First-principles data

| crystal | system | method | remark | net Ru growth per cycle (400 °C) [atoms/nm²] |
|---|---|---|---|---|
| thermally activated ALD of Ru on ruthenium (0001) with a RuF₅ half-cycle followed by the AlH₃(N(CH₃)₃) half-cycle | doses: 10 Pa for 2 s then 100 Pa for 10 s, with 5 s purges | a mean-field microkinetic model on r²SCAN+rVV10//rev-vdW-DF2 (worse than guessing on published processes) | this model missed its lab check; some by-products' volatility is assumed; no growth of Ru, with solid C favoured; that may be false, as this functional puts deposition too far uphill; the co-reactant alone keeps depositing its own metal; a gap in growth may be false, as a full layer can jam in the model | 0.00 |